r2SCAN meta-GGA gives the (001) surface of tetragonal BaMn$_{2}$As$_{2}$ (barium manganese arsenide) [#139] (slab: large) an adsorption energy E$_{ads}$ of N at the r2SCAN level of 1.14 eV. r2SCAN meta-GGA gives the (100) surface of orthorhombic YNi$_{5}$Si$_{3}$ [#62] an adsorption energy E$_{ads}$ of N at the r2SCAN level of -1.48 eV. r2SCAN meta-GGA gives the (10$\bar{1}$0) surface of hexagonal LaMn$_{6}$Sn$_{2}$Ge$_{4}$ [#191] (slab: large) an adsorption energy E$_{ads}$ of N at the r2SCAN level of -0.99 eV, an adsorption energy E$_{ads}$ of O at the r2SCAN level of -1.30 eV and a r2SCAN adsorption energy of N relative to that of O of 0.31 eV. r2SCAN meta-GGA predicts that the (116) surface of ScHf2Ga3 [Imm2] has an adsorption energy E$_{ads}$ of N at the r2SCAN level of -2.16 eV. r2SCAN meta-GGA predicts that the (01$\bar{1}$2) surface of rhombohedral Y$_{3}$MnCo$_{8}$ [#166] (slab: large) has an adsorption energy E$_{ads}$ of N at the r2SCAN level of -2.00 eV.